Calculated properties

1. bare wurtzite ZnO(101̄0) surface, F atom (in F5Mo; bonded to Mo; F-Mo 1.85 Å; one of 2 alike) of reacted MoF6 (split into F5MoO (with O from the slab, on Zn) and F (on Zn)), surface coverage 0.75 nm⁻²: PBEsol ΔSCF on r2SCAN+rVV10 geometries (remark: its lab check passed, but had no case like this; other products may be lower; less sure, as electrons probably drifted into a level that the hole pulls down) core-level F 1s binding energy (from the vacuum level of the adsorbate-free surface, calibrated to one measured line) 690.43 eV
2. gas-phase H₂O activation by RuCl₂(CO)₂ through oxidative addition to yield RuH(OH)Cl₂(CO)₂: r2SCAN-D4//ωB97X-D3(BJ) (remark: the same calculation in ωB97M-V missed its lab check on transition metals' reaction enthalpies) reaction enthalpy at 298 K 78.0 kJ/mol
3. alpha-aluminium oxide, pair made of the H interstitial and Zr at the Al position (Hᵢ–Zr(Al)), charge +1, spin 1/2, about C1 symmetry, nucleus: O with 4 Al at 1.88 to 2.00 Å and 1 H at 2.12 Å, 2.12 Å from the atom with the most spin: HSE06 (remark: this charge is never the stable one) principal ¹⁷O hyperfine value (smallest in size) -11.9 MHz, principal ¹⁷O hyperfine value (middle in size) -12.0 MHz, principal ¹⁷O hyperfine value (largest in size) -30.5 MHz, core-polarization part of the isotropic ¹⁷O hyperfine coupling 4.56 MHz
4. InGaZnO4 (P2/m), Li on Zn's site next to Mg on Zn's site, Ga and Zn ordered in rows, charge 0, spin 1/2, about C1 symmetry, nucleus: In with 6 O at 2.14 to 2.26 Å, 3.11 Å from the atom with the most spin: DD-PBE0 on HSE06 geometries quadrupole coupling eQVzz/h of ¹¹⁵In 209 MHz, net spin on the atom (in its Voronoi cell) -0.003 electrons
5. a 4-atom Re cluster on monolayer MoS2, lowest form found, unreacted with the surface: r2SCAN+rVV10 (remark: this method missed its lab check; the intact adatom is only metastable; rests on an intact structure that is metastable against reacting with the surface) binding energy per atom against isolated adatoms (positive if bound) 2.71 eV, energy to detach one atom as an isolated adatom 4.37 eV
6. the reaction Ni(CH2CHCH2)2* → Ni(CH2CHCH2)(CH2CHCH)* + H* on Si-terminated NiSi2(111) precovered with 5.2 CH3 per nm², 1.15 nm² cell: r2SCAN+rVV10//rev-vdW-DF2 (remark: the same calculation in rev-vdW-DF2 missed its lab check on clean surfaces' barriers) activation barrier from the adsorbed reactant 1.29 eV, energy of the transition state relative to the gas-phase reactant -0.61 eV, energy of the transition state less that on the clean surface, both relative to the gas 1.18 eV
7. (001) facet of CuCl₂, reaction Cu(SCH3)* + Cl* + CH3SH(g) → Cu(SCH3)2* + HCl(g) at a top Cu atom (originally bonded to 4 Cl), surface unit cell of 1.67 nm²: HSE06-D3(BJ)//r2SCAN+rVV10 (remark: not checked against measurements; a lower magnetic state may exist) reaction energy of the ligand's uptake -0.20 eV
8. rutile SnO2 (P42/mnm), Ir on Sn's site, net spin 1 μB at charge +2 and 2 μB at charge +1: DD-r2SCAN (remark: such values missed their lab check) vertical emission energy if radiative (electron capture at charge +2) 2.63 eV, vertical photoionization energy (hole release from charge +2) 1.36 eV
9. amorphous In-Ga-Zn oxide (In:Ga:Zn = 3:2:1), O atom (neighbours In at 2.15 Å (which has 6 O), In at 2.19 Å (6 O), In at 2.24 Å (6 O), In at 2.56 Å (6 O)), defect-free, quenched sample 3, 1 eV broadening, energy scale calibrated to ZnO's measured peak: r2SCAN with half a core hole (remark: such values missed their lab check; a learned potential made the glass) onset of the O K-edge absorption (where the cross-section reaches 0.25 Mb) 530.93 eV, centroid of the O K-edge absorption (over 528 to 548 eV) 538.13 eV, peak energy of the O K-edge absorption (1st of 3 peaks) 532.9 eV, peak energy of the O K-edge absorption (2nd of 3 peaks) 538.1 eV, peak energy of the O K-edge absorption (3rd of 3 peaks) 547.3 eV
10. SiClN(CH₃)₂* → N(CH₃)₂* + SiCl* on the Ni/Si-terminated NiSi(010) surface (b < a < c): rev-vdW-DF2 (remark: not checked against measurements) reaction energy (each species adsorbed separately) 0.15 eV
11. initially clean Mo(110) with 1.2 Cl atoms added per nm², recoil ejection of MoCl from the surface, whole MoCl group kicked away from the surface along its normal, ligands shared with neighbours included, 10 Mo-Mo and 2 Cl-Mo surface bonds, Mo 1.92 Å below the topmost atom, 0.84 nm² slab cell at 0 K, single trajectory, 9.083 eV recoil: r2SCAN molecular dynamics magnetic moment within the MoCl's atomic spheres (at 155.69 fs) 3.87 μB, magnetic moment within the MoCl's atomic spheres (at 204.81 fs) 3.99 μB, magnetic moment within the MoCl's atomic spheres (at 276.26 fs) 3.97 μB
12. AlN (P63mc), As on N's site at the threading screw (c-type) dislocation, Burgers vector [0001], line along [0001], lowest core structure found, one defect per 10.0 Å of line: HSE06 on r2SCAN geometries (remark: not checked against measurements) most stable charge state (at the core, Fermi level at mid-gap) 0.00 e, most stable charge state (in the bulk, Fermi level at mid-gap) 0.00 e, transition level above the bulk valence band (+2/0, at the core) 2.33 eV, transition level above the bulk valence band (+2/+1, in the bulk) 0.50 eV, transition level above the bulk valence band (+1/0, in the bulk) 1.20 eV
13. bare (101̄0) face of GaN, N atom (in NH2; bonded to 2 H, and to 2 Ga of the surface) of the adsorbed product of the step NH3 → NH2* + H* (NH3 dissociates at a bond to H), surface coverage 1.01 nm⁻²: PBEsol ΔSCF on r2SCAN+rVV10 geometries (remark: its lab check passed, but had no case like this; the product may have lower forms) core-level N 1s binding energy (from the vacuum level of the adsorbate-free surface, calibrated to one measured line) 403.70 eV, core-level N 1s binding-energy shift (relative to the substrate's own line) 1.62 eV
14. the aqueous cleavage of the In-O bond of In(OH)2(H2O)-OSi(OH)3 (a cluster model of a silicate of In) by HF, 3 further explicit waters, etchant at 1 mol/L, a path on which the metal first binds the new group: ωB97M-V/SMD//B3LYP-D4 (remark: this method missed its lab check; includes the metal's uptake of water; the metal may hold too few waters; forms with a further bridge, which can be much lower, were left out) Gibbs energy of the product complex relative to the separated reactants (25 °C) -47.4 kJ/mol
15. Fe_3 on bare Si(100)-p(2×2) featuring buckled surface dimers, no passivation, most favorable stacked or standing-up configuration: r2SCAN+rVV10 (remark: may include a change of the surface itself; an atom lies within the surface) shortest Fe-Fe distance within the cluster 2.26 Å, shortest distance to a surface Si atom 2.33 Å, net Bader charge on the cluster 0.32 e, net Hirshfeld spin moment on the cluster 6.9 μB, adhesion energy against the free cluster frozen in this shape (positive if bound) 8.13 eV
16. α-cristobalite SiO2(101) with 4.9 single silanols per nm², band of the Ru-C stretch of CH bonded to two C and Ru (2 modes per cell) at the reacting site before the step O-Ru(EtCp)* + N2H4 → O-Ru(NHNH2)* + EtCpH (earlier: Ru(EtCp)(dmpd) binds at O-H and loses dmpd as Hdmpd; dmpd = 2,4-dimethylpentadienyl), 1.6 nm² cell: r2SCAN+rVV10 (remark: not checked against measurements; less sure, as it couples to atoms that were held) infrared intensity (per cell, field normal to the surface) 8.2 km/mol